First-principles data

* RbK3Au2Sb2 [No. 6], neutral missing gold atom, 32-atom cell: PBEsol mean outward shift of the defect site's first shell of neighbours -0.027 Å, largest shift of a host atom 0.079 Å
* LaPdAuSn2 [No. 129], neutral tin antisite on the palladium site, 30-atom cell: r2SCAN mean outward shift of the defect site's first shell of neighbours 0.174 Å, largest shift of a host atom 0.528 Å
* PdAu3Ag5Sn3 [No. 156], neutral missing palladium atom, 48-atom cell: r2SCAN mean outward shift of the defect site's first shell of neighbours -0.047 Å, largest shift of a host atom 0.106 Å
* Ge6S3SeTe2 [No. 1], neutral missing sulfur atom (5-fold site), 24-atom cell: PBEsol mean outward shift of the defect site's first shell of neighbours -0.371 Å, largest shift of a host atom 1.910 Å
* InGa6P7 [P1], neutral Ga vacancy (site 2 of 3), 28-atom cell: r2SCAN mean outward shift of the defect site's first shell of neighbours -0.109 Å, largest shift of a host atom 0.282 Å
* La2Pt3AgGe4 [No. 115], neutral germanium antisite on the platinum site (5-fold site), 30-atom cell: r2SCAN mean outward shift of the defect site's first shell of neighbours 0.082 Å, largest shift of a host atom 0.177 Å
* WRh5 [Amm2], neutral Rh vacancy (site 2 of 5), 36-atom cell: r2SCAN mean outward shift of the defect site's first shell of neighbours -0.039 Å, largest shift of a host atom 0.072 Å
* CoAgAl2 [No. 225], neutral aluminum antisite on the silver site, 32-atom cell: r2SCAN mean outward shift of the defect site's first shell of neighbours 0.009 Å, largest shift of a host atom 0.084 Å
* Ti4CuAl5 [No. 156], neutral missing aluminum atom (site 4 of 5), 40-atom cell: r2SCAN mean outward shift of the defect site's first shell of neighbours -0.001 Å, largest shift of a host atom 0.065 Å
* HfTaAl4 [F-43m], neutral Al vacancy, 24-atom cell: r2SCAN mean outward shift of the defect site's first shell of neighbours -0.173 Å, largest shift of a host atom 0.208 Å
* ferroelectric rubidium dihydrogen phosphate, neutral missing rubidium atom, 32-atom cell: r2SCAN mean outward shift of the defect site's first shell of neighbours -0.015 Å, largest shift of a host atom 0.491 Å
* Cu3VS2Te2 [No. 35], neutral missing copper atom (site 1 of 2), 32-atom cell: r2SCAN mean outward shift of the defect site's first shell of neighbours -0.042 Å, largest shift of a host atom 0.122 Å
* Rb4IrO4 [C2/m], neutral Rb vacancy (6-fold site), 36-atom cell: r2SCAN mean outward shift of the defect site's first shell of neighbours 0.204 Å, largest shift of a host atom 0.278 Å
* MoSn3S4Te4 [Cm], neutral Mo-on-Te antisite (3-fold site), 24-atom cell: r2SCAN mean outward shift of the defect site's first shell of neighbours -0.455 Å, largest shift of a host atom 0.830 Å
* Sc8C5 [No. 12], neutral missing carbon atom (site 1 of 3), 26-atom cell: r2SCAN mean outward shift of the defect site's first shell of neighbours 0.098 Å, largest shift of a host atom 0.213 Å
* Au2Ga2Sb [P63/mmc], neutral Sb vacancy, 30-atom cell: r2SCAN mean outward shift of the defect site's first shell of neighbours 0.040 Å, largest shift of a host atom 0.174 Å